First-principles data

1. Na3CuBr4 (space group No. 215): PBEsol (remark: doubtful: it includes the strain energy of another functional's geometry) formation energy per atom -1.25 eV/atom
2. cubic perovskite AlBiO3: MACE-MPA-0 (machine-learned potential) formation energy per atom -2.16 eV/atom